Simulation summary

Calculations on tetragonal BaSr (#141) with WC yield a volume per atom of 51.5 Å³ per atom.

With DFT-HSE06, we obtain for Ni incorporated on the Co sublattice (NiCo) in cubic NbCoSi (#216) (1 in 16) (remark: doubtful) a total spin magnetic moment of the cell of 0.169 Bohr magnetons and a highest spin magnetic moment among all atomic sites of 0.015 Bohr magnetons.